{"compound": "As1 Cr1 Fe1", "space_group": "P-62m", "method": "r2SCAN", "reflectivity for light of wavelength 450 nm [%]": 44, "reflectivity for light of wavelength 550 nm [%]": 44, "reflectivity for light of wavelength 633 nm [%]": 46, "reflectivity for light of wavelength 650 nm [%]": 47}
{"compound": "PuSb (plutonium monoantimonide)", "space_group": "P4/mmm", "method": "r²SCAN+rVV10", "reflectivity for light of wavelength 450 nm [%]": 34, "reflectivity for light of wavelength 550 nm [%]": 47, "reflectivity for light of wavelength 633 nm [%]": 52, "reflectivity for light of wavelength 650 nm [%]": 52}